Calculated properties

compound; functional; shortest Si–Ni bond length between adsorbate and surface [angstrom]; d_min(Si_ads-Si_surf) [angstrom]; r(Si–Si) within the adsorbate [angstrom]
Si2/δ-Ni2Si(100) (Ni-terminated, axes b < a < c); rev-vdW-DF2; 2.32; 2.60; 2.50